a-InGaZnO$_{4}$ with 6.9 surface OH sites per nm², band of the rock of CH3 bonded to Si (the higher in wavenumber of 2 such; 2 modes per cell) at the reacting site after the step O-H* + O-SiMe2(NMe2)* → (O)2SiMe2* + HNMe2 (earlier: SiMe2(NMe2)2 binds at O-H and loses NMe2 as HNMe2), cell covering 1.2 square nanometres by rev-vdW-DF2 (remark: not checked against measurements; one small patch, and a learned potential made the glass; the product may have lower forms) -> infrared intensity I$_{⊥}$ (per cell, field perpendicular to the surface plane) 0.5 km/mol
reaction Co(acac)3* → Co(CH3C(O)CC(CH3)O)(acac)2* + H* on Co/Si-terminated CoSi2(110), acac: acetylacetonate by harmonic transition-state theory on rev-vdW-DF2 (remark: this method missed its lab check on barriers) -> log10 of the forward rate constant in s⁻¹ at 200 °C 6.9, log10 of the forward rate constant in s⁻¹ at 300 °C 8.0, log10 of the forward rate constant in s⁻¹ at 400 °C 8.8, log10 of the reverse rate constant in s⁻¹ at 300 °C, per site at unit coverages -3.2, base-10 logarithm of the reactive sticking coefficient at 300 °C 0.0
wurtzite CdS (P63mc) with Br on 2.78% of the S sites (5.5×10²⁰ cm⁻³), periodic array of neutral dopants, at the undoped r2SCAN+rVV10 lattice, no spin-orbit coupling by LAK on r2SCAN geometries (remark: the same calculation in HSE06 missed its lab check) -> computed host band gap change from the same number of free electrons alone (jellium countercharge, no dopant atoms) 0.000 eV, absorption-edge blueshift for the pristine host with as many added electrons and a uniform compensating background 1.026 eV, optical mass of the pristine host at the same free-electron density with compensating jellium 0.382 m₀, bare plasma energy of the jellium-doped host at the same electron density 1.41 eV
gas-phase oxidative addition IrCp + HI → IrHCpI by PBE0-D3(BJ)//ωB97X-D3(BJ) (remark: the same calculation in ωB97M-V missed its lab check on activation energies; strong spin-orbit coupling is left out) -> enthalpy barrier at 298 K with respect to the free reactants on the triplet potential energy surface -111.9 kJ/mol